Computed values

Compound & Space group & System & Functional & Result \\
\hline
tetragonal LuNi$_2$B$_2$C & I4/mmm, no. 139 & (100)-oriented surface, 5.2 Å film & PBE & mean nearest-neighbour distance 1.827 Å; separation of the film's two opposite outermost atomic planes 3.652 Å; min. internuclear distance 1.448 Å \\
tetragonal Ga$_2$AlPAs$_2$ & I$\bar{4}$m2, no. 119 & (100)-oriented surface, 5.9 Å film & PBEsol & mean nearest-neighbour distance 2.398 Å; separation of the film's two opposite outermost atomic planes 4.503 Å; min. internuclear distance 2.351 Å \\
Pd4Ni2Si3 & Amm2 & (010) surface, 21.2 Å film & PBEsol & mean nearest-neighbour distance 2.349 Å; separation of the film's two opposite outermost atomic planes 19.98 Å; min. internuclear distance 2.271 Å \\
rock-salt LuN & - & (001)-oriented surface, 4.7 Å film & PBE & mean nearest-neighbour distance 2.208 Å; separation of the film's two opposite outermost atomic planes 2.246 Å; min. internuclear distance 2.208 Å \\
hcp Co & - & (0001)-oriented surface, 18.1 Å film & PBE & mean nearest-neighbour distance 2.446 Å; separation of the film's two opposite outermost atomic planes 16.02 Å; min. internuclear distance 2.423 Å \\
tetragonal Fe$_2$B & I4/mcm, no. 140 & (101)-oriented surface, 7.9 Å film & LDA & mean nearest-neighbour distance 2.045 Å; separation of the film's two opposite outermost atomic planes 6.702 Å; min. internuclear distance 1.981 Å \\
orthorhombic WSnO$_4$ & Cmmm, no. 65 & (100)-oriented surface, 3.4 Å film & PBEsol & mean nearest-neighbour distance 1.967 Å; separation of the film's two opposite outermost atomic planes 2.655 Å; min. internuclear distance 1.927 Å \\
cubic CaMgGe & F$\bar{4}$3m, no. 216 & (110)-oriented surface, 19.2 Å film & PBE & mean nearest-neighbour distance 2.887 Å; separation of the film's two opposite outermost atomic planes 17.18 Å; min. internuclear distance 2.785 Å \\
Au$_5$Ag & - & (100) thin film, about 14 Å thick ({111} on the underlying cubic axes), with Pd for the outermost Au & PBE & mean nearest-neighbour distance 2.846 Å; out-of-plane distance between the outermost atoms 11.66 Å; substituent–host nearest-neighbor distance in the film 2.808 Å \\
L12 Pt$_3$Mn & Pm$\bar{3}$m, no. 221 & (111)-oriented surface, 4.5 Å film & PBE & mean nearest-neighbour distance 2.731 Å; separation of the film's two opposite outermost atomic planes 2.277 Å; min. internuclear distance 2.724 Å \\
trigonal PdNiIn$_3$ & P3m1, no. 156 & (11$\bar{2}$0)-oriented surface, 4.4 Å film & PBEsol & mean nearest-neighbour distance 2.673 Å; separation of the film's two opposite outermost atomic planes 2.695 Å; min. internuclear distance 2.645 Å \\
Y2Sc3AlN6 & C2/m & (010) surface, 14.6 Å film & PBE & mean nearest-neighbour distance 2.167 Å; separation of the film's two opposite outermost atomic planes 12.99 Å; min. internuclear distance 1.998 Å \\
C$_2$GaV(11$\bar{2}$0) & R3m & 9.8 Å film & PBEsol & mean nearest-neighbour distance 1.883 Å; separation of the film's two opposite outermost atomic planes 8.367 Å; min. internuclear distance 1.774 Å \\
monoclinic LaLuS$_3$ & P2$_1$/m, no. 11 & (100)-oriented surface, 6.9 Å film & PBE & mean nearest-neighbour distance 2.640 Å; separation of the film's two opposite outermost atomic planes 6.228 Å; min. internuclear distance 2.498 Å \\
trigonal AlGaN$_2$ & P3m1, no. 156 & (11$\bar{2}$0)-oriented surface, 6.3 Å film & PBE & mean nearest-neighbour distance 1.857 Å; separation of the film's two opposite outermost atomic planes 4.901 Å; min. internuclear distance 1.785 Å \\
orthorhombic Nb$_2$AsP & Imm2, no. 44 & (010)-oriented surface, 3.4 Å film & PBEsol & mean nearest-neighbour distance 2.430 Å; separation of the film's two opposite outermost atomic planes 4.782 Å; min. internuclear distance 2.393 Å \\